DFT results

H_i point defect near the interface of a-La2O3 on a-HfO2 (1.2 Å into the amorphous La2O3 from interface 1, bonded to 1 O at charge +1, bonded to 3 La at charge -1) was studied in DFT-HSE06 (remark: one site in one model; a metastable level; includes a wider rearrangement of the stack; the H stays a proton, with its electrons on the stack's own atoms; not converged with the cell's size; this method missed its lab check; includes rebonding), where its vertical charge transition level above the VBM of amorphous La2O3 (charge 0 → -1) equals 4.85 eV, its Franck-Condon relaxation energy in charge state -1 after the vertical transition from 0 equals 2.92 eV, its vertical charge transition level above the VBM of amorphous La2O3 (charge -1 → 0) equals -0.18 eV, its Franck-Condon relaxation energy in charge state 0 after the vertical transition from -1 equals 2.10 eV and its configuration coordinate displacement ΔQ for the 0/-1 transition equals 24.8 amu^½ Å.
V_O near the a-La2O3/a-SiO2 interface (0.1 Å into the amorphous SiO2 from interface 2, at a site bonded to 2 La + 1 Si) was studied in DFT-HSE06 (remark: one site in one model; a metastable level; not converged with the cell's size; this method missed its lab check), where its vertical charge transition level above the VBM of amorphous La2O3 (charge +1 → 0) equals 4.15 eV, its Franck-Condon relaxation energy in charge state 0 after the vertical transition from +1 equals 1.53 eV, its vertical charge transition level above the VBM of amorphous La2O3 (charge 0 → +1) equals 1.05 eV, its Franck-Condon relaxation energy in charge state +1 after the vertical transition from 0 equals 1.57 eV and its configuration coordinate displacement ΔQ for the +1/0 transition equals 5.2 amu^½ Å.